{"formula": "TiZr2", "sg": "P6/mmm", "xc": "SevenNet-0 (machine-learned potential)", "heat of formation [eV atom⁻¹]": 0.13}